Computed values

Formula & Symmetry & Case & Theory & Remark & Result & experiment \\
\hline
Fe2Ge3 & P-4c2 & Si substituting for Ge (5-fold site), 1 in 24 & r2SCAN+rVV10 & doubtful: it includes the strain energy of another functional's geometry & ΔE$_{sub}$ -0.4 eV & - \\
V$_4$ZnC$_2$S(11-20) & P-6m2, no. 187 & d$_{slab}$ = 7.5 Å & DFT-PBEsol & - & vacuum work function 4.1 eV & - \\
In$_4$GaAs$_5$ & I-4m2, no. 119 & - & HISS & - & computed E$_g$ (direct) 0.752 eV; hole effective mass m$_h$* harmonically averaged over directions 0.105 m_e & Ga0.2In0.8As (alloy, F-43m): band gap 0.51 eV (film, 300 K, direct, epitaxial single crystal on (100) GaAs, n = 1e17 to 1e18 cm-3, electroreflectance) \\
FeCoNi$_3$ & R3m, no. 160 & - & DFT (LDA) & - & magnetic moment 1.2 μ_B/atom & - \\
Ta$_2$CrB$_6$ & P6/mmm, no. 191 & - & PBEsol+SOC & - & mean density of states in a window of roughly ±0.4 eV centred on E$_F$ 0.382 states/eV per atom; highest spin moment of any atom 1.846 Bohr magnetons; highest atom-resolved orbital moment m$_L$ in absolute value 0.006 Bohr magnetons & - \\
LaCo2Ga5 & Immm & - & HSE03 & - & mean density of states in a window of roughly ±0.2 eV centred on E$_F$ 0.419 states/eV per atom & - \\
Hf$_2$Ir & I4/mcm, no. 140 & - & DFT-r2SCAN & - & cell parameter a 6.424 Å; cell parameter along the c axis 5.740 Å & - \\
ScPt$_6$Zn & P4/mmm, no. 123 & Mg substitutional on Zn, substitution level 1/4 & DFT-r2SCAN & - & mean density of states in a window of roughly ±0.4 eV centred on E$_F$ 0.673 states/eV per atom & - \\